DFT results

hexagonal ZnRuThH2 (P63/mmc) by PBEsol → cell volume per atom 13.0 A^3/atom
triclinic Mo5KSeS9 (P-1) by revTPSS → net magnetic moment μ 0.00 μ_B/atom